| Compound | Case | Theory | Remark | Standard deviation of the whole ESR pattern from In, Ga and H hyperfine splittings [mT] | Standard deviation of the whole ESR pattern from In, Ga and H hyperfine splittings (without the nucleus that adds most) [mT] | Participation ratio of the spin (as a share of a cell of about 170 atoms) |
|---|---|---|---|---|---|---|
| a-InGaZnO₄ | O vacancy with one H 3.5 Å away (charge 0; as H on metal; the missing O was bonded to 1 In, 1 Ga and 2 Zn; the metals nearest to the vacant site are Zn at 1.6 Å, Ga at 2.1 Å, Zn at 2.2 Å, Zn at 2.2 Å and Zn at 3.6 Å) | LAK on r2SCAN geometries | not checked against measurements; a learned potential made the glass; this form is never the stable one in HSE06 | 8.9 | 4.9 | 0.088 |